Compound, Symmetry, System, Functional, N(E) within ~0.4 eV of EF [states/eV per atom]
Sr2CaTaO6, P21/c, "La substituting for Ca, 1 in 4", DFT-r2SCAN, 0.881